We ran r²SCAN on Ba2MgZn (space group P4/mmm) and found that its interband ε2 (3 eV) is 6.2 and its interband ε2 (5 eV) is 2.2.

When Ba2Mg5In5 (space group Pmmm) is calculated with r²SCAN, the wavelength (dip in reflectance) is 480 nm and the reflectance (dip in reflectance) is 61 %.

When CrPO4 (space group Imma) is calculated with HSE06, the calculated band gap is 4.46 eV.

We ran r²SCAN on La2Pd3Al4Sn (space group P-4m2) and found that its reflectance (450 nm) is 51 %, its reflectance (550 nm) is 55 %, its reflectance (633 nm) is 53 % and its reflectance (650 nm) is 53 %.